- luzonite Ga3AlAs4, oxygen-for-arsenic substitution (O_As), an ordered alloy, in the growth that favours it most, with chemical potentials relative to the elements of -5.28 eV for O and -0.9 eV for As: r2SCAN with HSE06 band edges (remark: not checked against measurements) formation energy at the VBM for charge state +1 2.76 eV, formation energy at the VBM for charge state 0 3.76 eV, formation energy at the VBM for charge state -1 4.71 eV, formation energy ΔE_f with the Fermi level at the center of the bandgap 3.59 eV
- InAl3As4 (space group P-43m), fluorine-for-arsenic substitution (F_As), an ordered alloy, in the growth that favours it most, with chemical potentials relative to the elements of -5.01 eV for F and -0.78 eV for As: r2SCAN with HSE06 band edges (remark: an unsure finite-size correction; not checked against measurements) formation energy at the VBM for charge state -3 9.29 eV, formation energy at the VBM for charge state -4 11.91 eV
- Si2CN4 (space group Aea2), tungsten-for-silicon substitution (W_Si), with the pure elements as reservoirs: HSE (remark: a hybrid suits this metal reservoir poorly; not checked against measurements) formation energy at the VBM for charge state -2 13.83 eV, formation energy at the VBM for charge state -3 18.94 eV, formation energy at the VBM for charge state -4 24.59 eV
- ceria (CeO2) (space group Fm-3m), Ag on Ce's site, in the growth that favours it most, with chemical potentials relative to the elements of 0 eV for Ag and -8.97 eV for Ce: r2SCAN with HSE06 band edges (remark: not checked against measurements) formation energy at the VBM for charge state -2 7.60 eV, formation energy at the VBM for charge state -3 9.57 eV, formation energy ΔE_f with the Fermi level at the center of the bandgap 3.87 eV
- A-type La2O3, indium-for-lanthanum substitution (In_La), in the growth that favours it most, with chemical potentials relative to the elements of -3.14 eV for In and -7.53 eV for La: r2SCAN with HSE06 band edges (remark: not checked against measurements) formation energy at the VBM for charge state +2 -1.01 eV, formation energy at the VBM for charge state 0 1.14 eV, formation energy at the VBM for charge state -1 4.74 eV, formation energy at the VBM for charge state -2 8.26 eV, formation energy ΔE_f with the Fermi level at the center of the bandgap 1.14 eV
- rhombohedral YOF (space group R-3m), Pb on Y's site, in the growth that favours it most, with chemical potentials relative to the elements of -1.39 eV for Pb and -8.27 eV for Y: r2SCAN with HSE06 band edges + a polaron self-interaction correction (remark: not checked against measurements) formation energy at the VBM for charge state 0 1.22 eV
- rhombohedral Bi2Se3 (space group R-3m), Ce on Bi's site, with chemical potentials relative to the elements of 0 eV for Ce and 0 eV for Bi: r2SCAN+rVV10 with HSE06 band edges (remark: not checked against measurements) formation energy at the VBM for charge state +1 -4.23 eV
- zinc-blende GeSi, scandium-for-silicon substitution (Sc_Si), in the growth that favours it most, with chemical potentials relative to the elements of -1.79 eV for Sc and 0 eV for Si: r2SCAN with HSE06 band edges (remark: a lower state may be missing; not checked against measurements) formation energy at the VBM for charge state 0 3.27 eV
- Si2ON2 (space group Cmc2_1), chlorine-for-nitrogen substitution (Cl_N), with the pure elements as reservoirs: HSE (remark: not checked against measurements) formation energy at the VBM for charge state +2 -0.03 eV
- Ga3AlP4 (space group P-43m), zirconium-for-aluminum substitution (Zr_Al), an ordered alloy, in the growth that favours it most, with chemical potentials relative to the elements of -2.99 eV for Zr and -1.35 eV for Al: r2SCAN with HSE06 band edges (remark: the defect may not keep this charge in a larger cell; not checked against measurements) formation energy at the VBM for charge state -2 7.79 eV
- t-HfO2, indium-for-hafnium substitution (In_Hf), with the pure elements as reservoirs: HSE (remark: a hybrid suits this metal reservoir poorly; not checked against measurements) formation energy at the VBM for charge state +1 6.26 eV
- YAG (Y3Al5O12), chlorine at an interstitial site (Cl_i), in the growth that favours it most, with chemical potentials relative to the elements of -1.2 eV for Cl: r2SCAN with HSE06 band edges (remark: a lower state may be missing; the guest may have taken a host atom's site; not checked against measurements) formation energy at the VBM for charge state +2 2.76 eV, formation energy at the VBM for charge state 0 6.36 eV